DFT (r2SCAN) gives Sc3Zn2Ga4 [C2/m] an interband contribution to ε$_2$ at 0.5 eV of 32, an interband contribution to ε$_2$ at 0.75 eV of 26, an interband contribution to ε$_2$ at 1 eV of 21, an interband contribution to ε$_2$ at 1.25 eV of 20, an interband contribution to ε$_2$ at 1.5 eV of 19 and an interband contribution to ε$_2$ at 2 eV of 18.

DFT (r2SCAN) gives MoNi6Rh [Fmmm] a product of resistivity and electron mean free path along the least favourable axis of 15.6 ×10⁻¹⁶ Ω m².